DFT results

[PBEsol+D3] RbLiBr2 (Immm), (100) surface, 10.7 Å film: ionisation energy = 5.89 eV
[BEEF-vdW] CuZrI6 (C2), neutral vacancy on the zirconium sublattice (V_Zr), 32-atom cell: net magnetic moment of the simulation cell (spin only) = 1.998 μB, maximum site-projected spin moment = 0.291 μB
[DFT-r2SCAN] YbMnSb2 (P4/nmm), cadmium substituting for antimony (Cd_Sb) (8-fold site), 1 in 16: unit-cell edge length a = 4.311 Å, unit cell dimension c = 10.64 Å, average distance from the impurity site to the 8 nearest atoms = 3.152 Å, relative change in volume per atom = -0.213 %
[DFT-r2SCAN] Ba2ZnO3 (C2/c), iron substituting for zinc (Fe_Zn), 1 in 4: theoretical E_gap (HOMO-LUMO) = 0.916 eV
[DFT (LDA)] SrCrNiP2 (I-4m2), (100) surface, 7.6 Å film (remark: doubtful): N(E) within ~0.2 eV of EF = 0.770 states/eV per atom
[DFT-r2SCAN] Tl3Cd2I7 (Pbam), (010) surface, 7.4 Å film: ionisation energy = 6.01 eV
[DFT-r2SCAN] Mg4PtSi2 (R-3m), (11-20) surface plane, 8.8 Å film: average nearest-neighbor distance = 2.540 Å, geometric slab thickness excluding atomic radii = 6.718 Å, shortest nearest-neighbor distance = 2.354 Å
[PBEsol+SOC] Cr2ZrS4, (001)-oriented slab, about 11 Å thick (on the ordered crystal's own axes): magnetic moment = 0.86 μB per atom
[MS0] Zr2TaMoC4 (P1), titanium substituting for tantalum (Ti_Ta), 1 in 4 (remark: doubtful: the cells may differ in a second way, such as a distortion that only some of them made, so their differences needn't come from the stated change): N(E) within ~0.4 eV of EF = 0.318 states/eV per atom
[DFT (LDA)] CaPd4Sn2 (I4/mcm), (101) surface plane, 14.5 Å film: N(E) within ~0.2 eV of EF = 0.401 states/eV per atom
[MACE-MPA-0 (machine-learned potential)] Ni2AuAgSn4 (C2/m): shear modulus (VRH average) = 31.80 GPa, E_Hill = 83.92 GPa, ν (Hill average) = 0.320, longitudinal sound speed in the polycrystalline material = 3.629 km/s, transverse sound velocity vt of the polycrystalline aggregate = 1.869 km/s, Debye temperature from elastic wave velocities = 227.8 K
[PBEsol+DMFT] LaCoNiAs2 (I-4m2), (100) surface, 6.1 Å film: highest long-lived on-site d-electron moment in the paramagnetic (PM) phase = 0.319 μB, maximum equal-time d-shell moment = 1.453 μB, effective mass enhancement = 1.318
[DFT-HSE06] Sc3In3Al2N8 (P3m1), neutral Sc-on-Al antisite (site 1 of 2), 32-atom cell: theoretical width of the largest electronic gap close to EF = 2.964 eV, theoretical E_gap (HOMO-LUMO) = 2.964 eV
[DFT-HSE06] Sr2Pd4GeAs3 (P-4m2): N(E) within ~0.4 eV of EF = 0.412 states/eV per atom
[HISS] CuBiO2 (C2/m), (010) surface plane, 7.2 Å film: ionisation energy = 5.78 eV
[HISS] FeCo5 (Cmmm), (010) surface, 21.0 Å film: magnetic moment = 2.06 μB per atom
[DFT-PBEsol] La2ZnCrO6 (R-3), (11-20) surface, 5.5 Å film: ionisation energy = 3.97 eV
[DFT-r2SCAN] Ti2RhC (R-3m), (11-20) surface plane, 8.9 Å film: average nearest-neighbor distance = 2.193 Å, geometric slab thickness excluding atomic radii = 7.512 Å, shortest nearest-neighbor distance = 2.043 Å
[DFT-r2SCAN] GdCuGa3 (I4mm), (100) surface plane, 4.1 Å film: magnetic moment = 1.43 μB per atom
[DFT-r2SCAN] Fe4PtNi3 (P4/mmm): N(E) within ~0.4 eV of EF = 0.634 states/eV per atom, spin polarization near the Fermi level = -56.19 %, maximum site-projected spin moment = 3.038 μB
[PBEsol+D3(BJ)] Mg4Zn3O7 (R-3m), indium substituting for zinc (In_Zn) (site 1 of 2), 11.1% In: theoretical width of the largest electronic gap close to EF = 1.871 eV, theoretical E_gap (HOMO-LUMO) = 0.000 eV
[DFT-HSE06] V15Pt (Pm-3m), neutral vacancy on the vanadium sublattice (v_V) (site 1 of 4), 32-atom cell: N(E) within ~0.4 eV of EF = 0.832 states/eV per atom
[HISS] Ce5Fe2B6 (R-3m): N(E) within ~0.4 eV of EF = 0.477 states/eV per atom
[DFT-PBEsol] Fe2PtPdNi2 (P4/mmm), (101) surface plane, 10.2 Å film: N(E) within ~0.2 eV of EF = 1.042 states/eV per atom, spin polarization near the Fermi level = -61.45 %, maximum site-projected spin moment = 3.021 μB
[PET-OMat-S (machine-learned potential)] Mn11FePt4Pd2Ni2 (I4mm) (remark: doubtful: it relaxed to a cell whose proportions differ from the given one's by over 8%): transverse sound velocity vt of the polycrystalline aggregate = 2.061 km/s, Debye temperature from elastic wave velocities = 286.5 K
[r2SCAN+D3(BJ)] Rb2InGaAs2O (Cm) (remark: doubtful): electron effective mass = 0.18 m_e
[HSEsol] Y3NiIn5 (P-62m), (10-10) surface, 19.1 Å film: theoretical E_gap = 0.00 eV
[DFT-PBEsol] RbGdO2 (R-3m), (11-20) surface plane, 3.5 Å film: magnetic moment = 1.75 μB per atom
[DFT-r2SCAN] IrNi4Zn5 (P4/mmm), (110) surface plane, 8.3 Å film (remark: doubtful): N(E) within ~0.2 eV of EF = 0.541 states/eV per atom
[DFT-HSE06] LaYCu2 (Fm-3m), gold substituting for copper (Au_Cu), 1 in 16: N(E) within ~0.4 eV of EF = 0.643 states/eV per atom
[DFT-r2SCAN] Sc2PdCu2, (110)-oriented slab, about 12 Å thick (on the ordered crystal's own axes), with Ni for the outermost Cu: N(E) within ~0.2 eV of EF = 0.521 states/eV per atom
[PBEsol+U] ScTiO (P4/nmm), tin substituting for titanium (Sn_Ti), 1 in 8: N(E) within ~0.4 eV of EF = 0.651 states/eV per atom